First-principles data

Within PBEsol+D3(BJ), Li2CdCl2Br2 (Cmmm) is found to have a formation energy per atom of -1.68 eV/atom.
Within SOGGA11, tetragonal MoSrO$_4$ (remark: doubtful: it includes the strain energy of another functional's geometry) is found to have a formation energy per atom of -2.26 eV/atom. Experiment gives it a formation enthalpy of -1561.1 kJ/mol, or -2.6966 eV/atom (298 K).
Within r2SCAN+rVV10, Ti$_2$CaSrF$_{10}$ (C2, monoclinic) is found to have a formation energy per atom of -3.93 eV/atom.
Within MACE-MPA-0 (machine-learned potential), Zn$_2$CdMgTe$_4$ (Amm2, orthorhombic) is found to have a formation energy per atom of -0.58 eV/atom.
Mo$_2$Si (I4/mcm, tetragonal) was studied in RPA@r2SCAN, where its formation energy per atom equals -0.28 eV/atom.
Within DFT (r2SCAN), Ru$_3$Hf$_5$ (P4/mmm, tetragonal) is found to have a formation energy per atom of -0.60 eV/atom.
LaBaN (P4/nmm, tetragonal) was studied in hybrid DFT (HSE06), where its formation energy per atom equals -0.75 eV/atom.
Ru$_3$W$_2$Ta$_4$ (P$\bar{3}$m1, trigonal) was studied in hybrid DFT (HSE06) (remark: doubtful: it includes the strain energy of another functional's geometry), where its formation energy per atom equals -0.22 eV/atom.
Within RPA@r2SCAN, Rh$_3$Ir (P4/mmm, tetragonal) is found to have a formation energy per atom of 0.01 eV/atom.
Zn$_3$MgCd$_2$Se$_6$ (P1, triclinic) was studied in r2SCAN+D3(BJ), where its formation energy per atom equals -0.89 eV/atom.
Within mBEEF, AlLiRb$_2$F$_6$ (P$\bar{3}$m1, trigonal) is found to have a formation energy per atom of -3.44 eV/atom.
Within hybrid DFT (HSE06), SnAg$_5$ (C2, monoclinic) (remark: doubtful: it includes the strain energy of another functional's geometry) is found to have a formation energy per atom of 0.00 eV/atom.
Within DFT (r2SCAN), Zr$_2$As$_2$S (I4/mmm, tetragonal) is found to have a formation energy per atom of -1.03 eV/atom.
RbCsBr$_2$ (P4/mmm, tetragonal) was studied in PET-MAD-S 1.6+D3(BJ) (machine-learned potential), where its formation energy per atom equals -2.18 eV/atom.
Within DFT (LDA), BaCa2O3 (Immm) is found to have a formation energy per atom of -3.21 eV/atom.
Within hybrid DFT (HSE06), Hg$_2$GeSiBi$_4$ (I$\bar{4}$, tetragonal) is found to have a formation energy per atom of 0.20 eV/atom.
Within PET-OMAD-S (machine-learned potential), PtMgSi (F$\bar{4}$3m, cubic) is found to have a formation energy per atom of -0.59 eV/atom.
Cd$_2$Be$_2$SeTe$_3$ (Amm2, orthorhombic) was studied in PET-MAD-S 1.6 (machine-learned potential), where its formation energy per atom equals -0.54 eV/atom.
Within vdW-DF3-opt1, WSnCu$_6$Se$_4$S$_4$ (Imm2, orthorhombic) is found to have a formation energy per atom of -0.37 eV/atom.
InLuOSe$_2$ (P4/nmm, tetragonal) was studied in DFT (r2SCAN), where its formation energy per atom equals -1.95 eV/atom.
NbPdSi (P63/mmc) was studied in rSCAN, where its formation energy per atom equals -0.48 eV/atom.
Hf3PbO8 (I-42m) was studied in DFT-PBEsol, where its formation energy per atom equals -2.84 eV/atom.
Within MACE-MPA-0 (machine-learned potential), AuScS2 (R-3m) is found to have a formation energy per atom of -1.22 eV/atom.
Ag$_2$LaSrAs$_2$ (P$\bar{3}$m1, trigonal) was studied in PET-OMat-S (machine-learned potential), where its formation energy per atom equals -0.79 eV/atom.